DFT results

Task: estimate the ωB97M-V//r²SCAN+rVV10 result for the reaction Mo(NMe2)3* + H2 → MoH(NMe2)2* + HNMe2 on amorphous Al$_2$O$_3$ slab with a surface OH density of 7.2 nm⁻² after a single ligand exchange between Mo(NMe2)4 and O-H* giving O-Mo(NMe2)3* and Me2NH (surface cell area 1.11 nm²) (remark: not checked against measurements; a structure isn't fully relaxed; one patch of a glass that a learned potential made; the path was followed in a higher electronic state; the precursor's own reaction is doubtful; the slab has a lower form).
Answer: reaction energy before product desorption, relative to the separated reactants -0.70 eV

Q: What does rev-vdW-DF2 give for the reaction Ir(Me-amd)(CO)2* → Ir(CO)2* + Me-amd* on Al/Ir-terminated IrAl(110) (Me-amd: N,N'-dimethylacetamidinate) (remark: this method puts whole depositions too far uphill)?
A: The reaction energy for separately adsorbed reactants and products is -0.37 eV.

Q: What does RPBE//rev-vdW-DF2 give for the reaction acac* + CH3OH* → Hacac* + CH3O* on Mo(111) (Hacac: acetylacetone (enol), acac: acetylacetonate) (remark: not checked against measurements)?
A: The reaction energy for separately adsorbed reactants and products is 0.14 eV.

Task: estimate the r²SCAN+rVV10//rev-vdW-DF2 result for CH$_3$CH$_2$CH$_2$(ads) → CH$_3$CH$_2$CH(ads) + H(ads) on the Rh(211) surface (remark: not checked against measurements; the slab's lower magnetic state isn't used).
Answer: reaction energy for separately adsorbed reactants and products -0.22 eV

Q: What does r²SCAN+rVV10//rev-vdW-DF2 give for the reaction cyclo[CH(SiI2)CHCHCHCH]* → cyclo[CH(SiI)CHCHCHCH]* + I* on Si-terminated Mo3Si(110) (remark: not checked against measurements)?
A: The reaction energy for separately adsorbed reactants and products is 0.14 eV.

Q: What does rev-vdW-DF2 give for the reaction AlH2(dmap)* → AlH2* + dmap* on Al/Ni-terminated NiAl(110) (dmap: 1-dimethylamino-2-propoxide) (remark: this method puts whole depositions too far uphill)?
A: The reaction energy for separately adsorbed reactants and products is 0.77 eV.

Q: What does optB88-vdW//rev-vdW-DF2 give for CH$_3$CO(ads) → CH$_3$C(ads) + O(ads) on the Cu(111) surface (remark: not checked against measurements)?
A: The reaction energy for separately adsorbed reactants and products is 0.93 eV.

Task: estimate the rev-vdW-DF2 result for the dissociation of adsorbed Al(N(CH$_3$)$_2$)2Br into adsorbed Al(N(CH$_3$)$_2$)2 and Br on Al-terminated Al$_3$Ti(110) (remark: this method puts whole depositions too far uphill).
Answer: reaction energy for separately adsorbed reactants and products 0.24 eV